Formula & Symmetry & Case & Functional & Remark & Result \\
\hline
Fe$_{2}$RuPb & Fm$\bar{3}$m & (110) face, 6.5 Å film & DFT (PBEsol) & - & DOS near E$_{F}$ (about ±0.2 eV) 1.104 states/eV per atom; spin polarization near the Fermi level -40.32 %; largest local spin magnetic moment μ$_{spin}$ 2.843 Bohr magnetons \\
inverse Heusler Mn$_{2}$CoSi & - & (110) face, 4.0 Å film & DFT (r2SCAN) & - & DOS near E$_{F}$ (about ±0.2 eV) 0.624 states/eV per atom; spin polarization near the Fermi level -24.07 %; largest local spin magnetic moment μ$_{spin}$ 3.913 Bohr magnetons \\
YCl & R-3m & sheet, 2 layers & DFT (LDA) & - & DOS near E$_{F}$ (about ±0.2 eV) 1.565 states/eV per atom \\
Ag & - & (0001) slab, about 12 Å thick, with Au for the outermost Ag & DFT (PBE) & - & DOS near E$_{F}$ (about ±0.2 eV) 0.295 states/eV per atom \\
Ti$_{3}$CN$_{2}$ & Immm & - & WC & - & DOS near E$_{F}$ (about ±0.2 eV) 0.353 states/eV per atom \\
MnGa & - & (101) slab, about 9 Å thick ({111} on the underlying cubic axes), with Hg for the outermost Ga & DFT (PBE) & - & DOS near E$_{F}$ (about ±0.2 eV) 0.777 states/eV per atom; spin polarization near the Fermi level -38.98 %; largest local spin magnetic moment μ$_{spin}$ 3.293 Bohr magnetons \\
Fe$_{3}$Al & Fm$\bar{3}$m & (110) face, 6.0 Å film & DFT (r2SCAN) & - & DOS near E$_{F}$ (about ±0.2 eV) 0.648 states/eV per atom; spin polarization near the Fermi level -40.09 %; largest local spin magnetic moment μ$_{spin}$ 2.759 Bohr magnetons \\
PtNiSi2 & Pmc21 & (010) surface, 11.5 Å film & DFT (PBE) & - & DOS near E$_{F}$ (about ±0.2 eV) 0.484 states/eV per atom \\
IrPd$_{2}$NiGe$_{2}$ & P$\bar{4}$m2 & (001) face, 19.3 Å film & DFT (PBE) & - & DOS near E$_{F}$ (about ±0.2 eV) 0.464 states/eV per atom \\
Ru$_{2}$CSi & P2$_{1}$ & (100) face, 8.8 Å film & DFT (PBEsol) & - & DOS near E$_{F}$ (about ±0.2 eV) 0.523 states/eV per atom \\
BaAu2 & P6/mmm & - & DFT (r2SCAN) & doubtful & DOS near E$_{F}$ (about ±0.2 eV) 0.284 states/eV per atom \\
LaIrGe$_{3}$ & I4mm & (100) face, 8.9 Å film & DFT (r2SCAN) & - & DOS near E$_{F}$ (about ±0.2 eV) 0.418 states/eV per atom \\